We ran r²SCAN on Ni substituting for Ru at the unstable stacking fault for 1/3[-12-10] slip on (10-10) in Ru in P63/mmc (remark: not checked against measurements; the reference site may not be converged) and found that its segregation energy at the site closest to the fault plane (negative = bound) is -0.098 eV and its segregation energy at the lowest-energy site near the fault (negative = bound) is -0.220 eV. We ran GGA-PBEsol on polar orthorhombic (Pca21) HfO2 with La on 12.5% of the cation sites and Nb on 12.5% of the cation sites (stress-free, one quasi-random Hf24La4Nb4O64 cell, single domain, axis 1 the long one and 3 along the polarization as counted from fluorite) (remark: not checked against measurements) and found that its elastic modulus C44 is 72 GPa, its elastic modulus C55 is 60 GPa and its elastic modulus C66 is 102 GPa. We ran r²SCAN+rVV10 on the reaction Si2H6(g) → Si2H5* + H* (dissociative adsorption) at the two atoms of the upper terrace's last dimer (bare Si and bare Si) on stepped Si(001)-(2×1) with rebonded SB steps, H-terminated except at the reaction site (lateral cell area of 4.73 nm²) (remark: a bare dimer is flat rather than buckled in some state) and found that its formed Si-Si bond length in the final state (FS) is 2.36 Å and its H-Si bond length of the newly formed bond in the product is 1.49 Å. When the gas-phase reaction GaCl2(OSiMe3) → GaCl2 + OSiMe3 is calculated with CCSD(T)//PBE0-D3(BJ) (remark: not checked against measurements), the reaction enthalpy for bond cleavage at 298 K is 447.8 kJ/mol. We ran r²SCAN on r²SCAN+rVV10 geometries on a Si atom (in C4H11NSi; bonded to N and 2 C, and to O of the surface) of the adsorbed product of the step O-SiMe2(NMe2)* + H → O-SiMe2(NMeCH2)* + H2 (earlier: SiMe2(NMe2)2 binds at O-H and loses NMe2 as HNMe2) on α-cristobalite SiO2(101) with 4.9 single silanols per nm² (coverage 0.61 per nm²) (remark: the product may have lower forms) and found that its net Bader charge of the silicon atom in the ground state is 2.97 e, its Bader charge of Si with the core hole (hole charge included) is 2.47 e and its increase in the adsorbate's Bader electron population with the core hole (an overestimate of the charge transfer) is 0.20. We ran optB88-vdW//rev-vdW-DF2 on NH2NH/Rh(111) with 1.9 acac nm⁻² preadsorbed (1.57 nm² cell, acac: acetylacetonate) (remark: the same calculation in rev-vdW-DF2 missed its lab check on clean surfaces; the clean surface's cell may differ in width) and found that its change in E_ads with respect to the pristine surface (positive = less strongly bound) is -0.10 eV. When the reaction O-H* + SiH3(NiPr2) → O-SiH3* + HNiPr2 (first ligand exchange) on (0001)-oriented α-Al2O3 with a hydroxylated surface, 15.3 bridge-bonded OH per nm² (lateral cell area of 1.37 nm²) is calculated with HSE06-D3(BJ)//r²SCAN+rVV10 (remark: not checked against measurements), the ΔE_ads before reaction (negative if bound) is -0.76 eV, the reaction energy with both reactants and products at infinite separation is -0.71 eV, the reaction energy from separated reactants to separated products, best site found is -0.91 eV, the reaction energy from separated reactants to adsorbed products, before desorption is -1.34 eV and the product desorption energy is 0.63 eV. We ran r²SCAN on an In atom (bonded to 6 O; 3.51 Å from the defect) at interstitial H (charge -1; as a hydroxyl; nearest metals In at 2.6 Å, In at 2.7 Å, In at 2.8 Å, In at 2.8 Å and In at 3.1 Å) in glassy In2O3 (remark: such values missed their lab check, which had only other elements; a learned potential made the glass; it may ionize in a larger cell; metals trap two of the electrons, and in HSE06 such forms are almost never as stable as charge +1; includes a lasting rearrangement of the glass) and found that its quadrupole coupling constant C_Q of ¹¹⁵In is 203 MHz and its EFG tensor asymmetry is 0.57. When the extrinsic (extra-plane) stacking fault on (0001) in SZn in P63mc is calculated with PBEsol on r²SCAN geometries, the electron potential-energy step across the fault, towards the cation face is -0.024 eV. When an O atom (bonded to 1 In and 2 Ga; 3.86 Å from the defect) at an O vacancy (charge +2; the missing O was bonded to 1 In and 2 Ga; nearest metals Ga at 2.1 Å, In at 2.2 Å, Ga at 2.4 Å, Zn at 3.0 Å and Ga at 3.0 Å) in a-InGaZnO4 model prepared by cooling at 270 K/ps is calculated with r²SCAN (remark: such values missed their lab check; a learned potential made the glass; includes a lasting rearrangement of the glass), the ¹⁷O NMR quadrupolar coupling parameter C_Q is 4.80 MHz and the EFG tensor asymmetry is 0.29. We ran PBEsol on HSE06 geometries on the nitrogen–vacancy complex (N_O–V_O) in rutile GeO2 in P42/mnm (spin-1/2 center with charge +2 and roughly C_2v symmetry) and found that its total spin-up minus spin-down population of the Ge atoms is -0.02 electrons, its total spin-up minus spin-down population of the N atoms is 0.76 electrons and its total spin-up minus spin-down population of the O atoms is 0.26 electrons. We ran r²SCAN+rVV10//rev-vdW-DF2 on the SiClCH3* fragmentation step giving CH3* + SiCl* on an Co(0001) slab (remark: the same calculation in rev-vdW-DF2 missed its lab check) and found that its reaction barrier measured from the adsorbed reactant is 1.01 eV. When B-substituted SiGe (F-43m, 0.926% B occupancy on the Si site, 2.2×10²⁰ cm⁻³) (long-range-ordered alloy, regularly spaced neutral dopants, constrained to the pristine r2SCAN cell, no SO coupling) is calculated with LAK on r²SCAN geometries (remark: not checked against measurements), the Fermi energy below the valence band edge for jellium doping of the pure host to the same hole density is 0.134 eV. We ran DD-RSH-CAM on an aluminum-on-niobium substitution in ferroelectric LiNbO3 in R3c (remark: this charge state isn't settled) and found that its Al–O nearest-neighbour bond length for charge +4 is 1.76 Å, its off-center displacement of Al (charge state +4) is 0.49 Å, its Al–O nearest-neighbour bond length for charge +3 is 1.73 Å, its off-center displacement of Al (charge state +3) is 0.77 Å, its Al–O nearest-neighbour bond length for charge +1 is 1.76 Å and its off-center displacement of Al (charge state +1) is 0.59 Å. When the (102) surface of Ni2Si in Pnma (outer planes as cut: Ni/Ni/Ni2/Ni2 at depths of 0.0/0.5/0.9/1.2 Å, axes: 5.0 × 3.7 × 7.0 Å) is calculated with RPBE//rev-vdW-DF2 (remark: not checked against measurements), the E_vac − E_F is 4.4 eV. As measured, Ni2Si (Pnma) has a work function of 4.94 eV. When Ga on Hf's site in HfZrO4 in Pc (polar orthorhombic phase, Hf and Zr in alternate (001) planes, charge -2, spin 1/2, about C1 symmetry, nucleus: Ga with 3 O at 1.96 to 2.12 Å, part of the defect and with the most spin) is calculated with DD-PBE0 on HSE06 geometries (remark: this charge is never the stable one; the isotropic part lacks core polarization), the ⁶⁹Ga isotropic hyperfine coupling is 7601 MHz and the b(⁶⁹Ga) (axial hf term, A∥ = a + 2b) is 37.8 MHz. When a gold-on-gallium substitution in beta-Ga2O3 (charge 0, on the Ga site with 6 O at 1.94 to 2.07 Å, atom: O with 2 Ga at 1.79 to 1.86 Å, 2.5 Å from the defect) is calculated with HSE06 ΔSCF on r²SCAN geometries (remark: such values missed their lab check), the ΔE_B(O 1s) relative to the same site in the perfect lattice is -1.14 eV and the O 1s core-level binding energy shift relative to the average over O sites in the perfect crystal is -1.37 eV. We ran ωB97M-V//ωB97X-D3(BJ) on the gas-phase ion-pair formation e⁻ + SiMe2(iBu) → SiMe(iBu)⁺ + CH3⁻ + e⁻ (remark: not checked against measurements) and found that its 0 K thermochemical threshold energy is 9.93 eV. We ran r²SCAN+rVV10 on SiI4 adsorbate on a clean TiO2(101) substrate (anatase phase) (molecular adsorbate, areal density 0.86 nm⁻²) (remark: at best metastable, as a reacted form is lower in r2SCAN+rVV10) and found that its Q_Bader(adsorbate), net is 0.38 e and its adsorption-induced vacuum level shift is 0.52 eV. We ran PBEsol ΔSCF on r²SCAN+rVV10 geometries on an Al atom (in C2H6Al; bonded to 2 C, and to 2 Ru of the surface) of reacted AlHMe2 (split into C2H6Al (on Ru) and H (on Ru)) on bare (110) face of RuAl (adsorbate coverage of 1.00 per nm²) (remark: its lab check passed, but had no case like this; other products may be lower) and found that its binding energy offset of the aluminum 2p3/2 photoemission peak from the substrate's own peak is 0.99 eV. When an isolated Ni atom on suspended single-layer h-BN containing a V_B, strained 2% biaxially in tension (as adsorbed) is calculated with r²SCAN+rVV10 (remark: this method missed its lab check), the absolute out-of-plane displacement from the sheet mid-plane is 0.77 Å. When dysprosium-doped zinc blende AlN, 4.17 at.% on the cation sublattice (fully relaxed, single Al46Dy2N48 SQS) is calculated with r²SCAN+rVV10 (remark: not checked against measurements), the ΔE vs. wurtzite (B4) is 54.8 meV per formula unit. We ran transition-state theory on rev-vdW-DF2//r²SCAN+rVV10 on trimethylaluminium adsorbed on a full inhibitor layer of butanethiol (bound by BuSH → C4H9S* + ½ H2; 6.1 per nm²), less one molecule per cell, on clean Cu(111) (surface cell area 1.48 nm², p = 10 Pa) (remark: not checked against measurements; with estimated vibrations) and found that its log10(equilibrium coverage) of the molecularly adsorbed species at 250 °C, as a fraction of sites and with reactions neglected is -10.2. We ran DLPNO-CCSD(T)/CBS//B3LYP-D4 plus ωB97M-V/SMD solvation on Si–Si scission in Si(OH)3-SiH3 (Si cluster model) by HO2⁻ in water without O–O scission (1 M etchant, 3 more waters treated explicitly, associative channel) (remark: this method missed its lab check) and found that its free energy of the pre-reaction complex with respect to the isolated reactants at 25 °C is -16.4 kJ/mol, its Gibbs energy of activation Δ‡G for TS1 measured from the isolated reactants (formation of the Si-O bond, 25 °C) is 20.4 kJ/mol, its free-energy difference at 25 °C (first intermediate, an adduct, minus separated reactants) is 0.6 kJ/mol, its relative Gibbs energy of TS2 (Si-Si cleavage, 25 °C, separated reactants = 0) is 33.1 kJ/mol, its G(INT2) − G(separated reactants) at 25 °C (bond broken, new group on the center) is 0.9 kJ/mol and its TS3 free energy referenced to the free reactants (H transfer, 25 °C) is 5.4 kJ/mol.